First-principles data

CaHI (P4/nmm); r²SCAN+rVV10; nearest-neighbour Ca–H distance 2.34 angstrom; nearest-neighbour Ca–I distance 3.24 angstrom
cubic MoSBr (F4̄3m); r²SCAN; nearest-neighbour Mo–S distance 2.34 angstrom; nearest-neighbour Mo–Br distance 2.78 angstrom